Simulation summary

The hydrogen-aluminum pair (H_i–Al_Si) in zircon-type ZrSiO4 was studied in HSE, where its (+/0) level relative to the valence band maximum equals 0.25 eV, its donor ionization energy (+/0) equals 6.20 eV, its (0/2-) level relative to the valence band maximum equals 5.19 eV and its (0/2-) level's depth below the conduction band minimum equals 1.26 eV.